First-principles data

According to r2SCAN, the phosphorus–vacancy pair in Ge (experimental lattice constants, q = -3, C_3v point group) has a mean distance from P to 3 Ge neighbours (for the defect's P, 64-site cell, one k-point) of 2.387 Å and a net spin moment of 0 μB.